Q: What does transition-state theory on r²SCAN+rVV10 (no better than guessing on published processes) give for the initial uptake of HfCl4 after the inhibitor ethanol (100 Pa; a layer with a one-molecule gap in each cell wherever it stays) on clean Cu(111) vs. hydroxylated m-ZrO2(-111) with 4.5 bridging OH/nm² (precursor at 10 Pa) (remark: this method missed its lab check on sticking probabilities; first steps on ideal surfaces, not a film's selectivity; the limits are for a further step that takes 1 s or no time; this approach missed its lab check on selectivity; uptake on ZrO2 may be too high)?
A: The lower limit of log10 r_uptake(Cu(111)) − log10 r_uptake(ZrO2) at 150 °C is -3.0 and the upper bound on log10 of the uptake-rate ratio, Cu(111) to ZrO2, at 150 °C is 0.0.